Simulation summary

Ca3Fe2Re2O12 (P1) was studied in r²SCAN, where its free path beyond which half of the heat is carried at 300 K by the Boltzmann equation in r2SCAN equals 26.2 nm and its share of the heat-carrying phonons' scattering that is by four-phonon collisions at 300 K by the Boltzmann equation in r2SCAN equals 4.9 %.
orthorhombic Mg2ZnO3 (Immm) (temperature: 300, bands: hse06, carriers: electrons, doping: 19) was studied in perturbation theory (r2SCAN), where its electronic permittivity, as AMSET was given it equals 3.5.
hexagonal Hf5Sn3 (P63/mcm) was studied in r2SCAN+rVV10, where its ratio of the second-greatest to the greatest of the three principal plasma energies equals 0.65, its share of sunlight that a flat surface absorbs equals 48 %, its transmittance of daylight through a film 10 nm thick equals 20 %, its plasmonic quality −ε1/ε2 at 633 nm equals 0.00, its reflectance at 633 nm equals 53 % and its contrast of the reflectance between polarisations at 633 nm equals 10 points.
Within r2SCAN+rVV10, TlPr4Te3 (I4/mmm) is found to have a width of the hyperbolic range of photon energy of 0.00 eV, a chroma C* of 9, a lightness L* of 68, a redness a* of -1, a yellowness b* of 9 and a least plasma energy over polarisations of 2.81 eV.
Within r2SCAN+rVV10, the (10-1) surface of In3Te2Se2 (C2/m) is found to have a surface energy of 0.4 J/m2.
Within r2SCAN, for the best-conducting or the mean polarisation, monoclinic Pd5B (C2/m) (remark: above a zero of ε1 at 4.94 eV that is too damped to count) is found to have an energy of the lowest plasmon for the best-conducting or the mean polarisation of 23.16 eV.
orthorhombic AlI2Cl5 (Pmn21) was studied in r2SCAN+rVV10, where its volume equals 34 Å³/atom.
orthorhombic Rb2S3 (Cmc21) was studied in r2SCAN+rVV10, where its density equals 3.01 g/cm³, its energy above competing phases equals -43 meV/atom and its cohesive energy equals 3.15 eV/atom. Experiment gives it a density of 2.68 g/cm³.